Crystal & Symmetry & Functional & Result \\
\hline
molybdenum dioxide & No. 225 & HSE06 & calculated VBM–CBM gap 2.62 eV \\
BaH$_{2}$P$_{2}$O$_{6}$·2H$_{2}$O & No. 20 & r2SCAN & ΔE$_{hull}$ 49 meV/atom; atomisation energy per atom 4.47 eV/atom; ρ 3.03 g/cm³ \\
K$_{2}$Mg$_{3}$H$_{8}$ & No. 12 & r2SCAN & m*$_{DOS}$ (electrons) 0.62 m₀; effective density of states in the conduction band at 300 K 1.2e+19 per cm³; energy separation between the two lowest conduction bands 1.11 eV; hole effective mass m$_{h}$* 2.0 m₀; DOS effective mass m*$_{DOS}$ (holes) 4.8 m₀; effective density of states at the valence band edge at 300 K 2.6e+20 per cm³ \\
Co$_{2}$NiZn & No. 99 & r2SCAN & mean Co Bader volume 11.1 Å3; mean Ni Bader volume 11.4 Å3; mean Zn Bader volume 11.5 Å3 \\
Ag$_{2}$MnV$_{2}$Te$_{6}$ & No. 12 & HSE06 & calculated VBM–CBM gap 0.00 eV \\
Cs$_{2}$PuI$_{4}$Br$_{2}$ & No. 12 & r²SCAN+U & ΔE$_{hull}$ 37 meV/atom; ρ 4.84 g/cm³ \\
LiCa$_{2}$Si$_{3}$ & No. 58 & r2SCAN & principal EFG component V$_{zz}$ at the Li site -0.02 ×10²¹ V/m² \\
CrFe$_{2}$Ir$_{9}$ & No. 123 & r2SCAN & V/N 13.8 Å³ per atom \\
NaAgMnTe$_{3}$ & No. 11 & r²SCAN+rVV10 & mean Na Bader volume 10.3 Å3; mean Ag Bader volume 20.6 Å3; mean Mn Bader volume 12.8 Å3; mean Te Bader volume 37.6 Å3 \\
Sr$_{2}$NbN$_{3}$ & No. 36 & r2SCAN & C$_{11}$ 138 GPa; C$_{12}$ 83.2 GPa; C$_{13}$ 62.1 GPa; C$_{22}$ 145 GPa; C$_{23}$ 73.0 GPa; C$_{33}$ 101 GPa \\
Y$_{3}$Rh$_{2}$Ir$_{7}$ & No. 166 & r2SCAN & average Bader charge of Y 1.80 e; average Bader charge of Rh -0.28 e; average Bader charge of Ir -0.69 e \\
Y$_{3}$In$_{5}$ & No. 63 & r2SCAN & width of the photon-energy range with hyperbolic dispersion 0.00 eV; average interband dielectric loss factor ε″ over the 800–2500 nm band 38 \\
Ti$_{2}$PtGa$_{3}$ & No. 194 & r2SCAN & absolute local spin moment on Ti including SOC 0.96 μ_B \\
Li2AgScI6 & R3 & r²SCAN+rVV10 & energy offset between the first and second valence bands 0.00 eV \\
BiMgRh$_{2}$O$_{6}$ & No. 146 & r2SCAN & V/N 11.4 Å³ per atom \\
C15H17N3O3S & P-1 & r²SCAN+rVV10 & electron effective mass at 7° from the a axis 5.9 m₀; effective mass of electrons (16° from the normal to the a–c plane) 30 m₀; electron effective mass m$_{e}$* at 14° from the (001) normal 47 m₀ \\
C$_{12}$H$_{14}$Br$_{2}$I$_{4}$N$_{2}$Pb & No. 14 & HSE06 & calculated VBM–CBM gap 2.84 eV \\
RbLiThCl$_{6}$ & No. 163 & r²SCAN+rVV10 shifted to the HSE06 gap & optical absorption edge at 1 μm⁻¹ (direct transitions only) 6.75 eV; calculated absorption threshold measured from the band-gap energy 0.04 eV; optical absorption edge at 10 μm⁻¹ (direct transitions only) 6.90 eV; α$_{direct}$ at λ = 589 nm 0.00 per μm; ideal solar conversion efficiency of a 0.5 micron thick PV cell without phonon-assisted absorption 0.0 % \\
ZnNi$_{2}$O$_{4}$ & No. 141 & r²SCAN+U shifted to the HSE06 gap & refractive index n (λ → ∞) 2.58; electronic part of the relative permittivity (ε$_{el}$) 6.68; index of refraction n for 589 nm light 3.47; Δn (long-wavelength limit) 0.277; optical anisotropy Δn (589 nm) 0.713; optical absorption edge at 1 μm⁻¹ (direct transitions only) 1.99 eV \\
Ti$_{5}$Mn$_{4}$Co & No. 123 & r2SCAN & magnetic moment per atom 0.23 Bohr magnetons per atom \\
KNa6Au4 & P-6m2 & r2SCAN & R(450 nm) 41 %; R(550 nm) 38 %; R(633 nm) 42 %; R(650 nm) 50 % \\
Ba$_{2}$AlSbO$_{6}$ & No. 225 & r2SCAN & electron band mass 0.29 m₀ \\
BiCo4O8 & C2/m & r²SCAN+U & bulk-to-shear modulus ratio 1.84; longitudinal wave speed c$_{L}$ 5.98 km/s; shear sound velocity 3.36 km/s; average sound velocity 3.74 km/s; Debye temperature (Θ$_{D}$) 491 K; glass limit of κ$_{lat}$ 1.4 W m-1 K-1 \\
Sr2AlO4 & I4/mmm & r2SCAN & unscreened free-electron (Drude) plasma energy 1.34 eV; lowest of the three principal unscreened plasma energies 1.13 eV; first (lowest) plasmon energy 1.18 eV; photon-energy span of the clear window above the plasmon 0.00 eV; LSPR quality factor −ε′/ε″ (λ = 633 nm) 0.08; solar absorptance of an opaque sample 78 % \\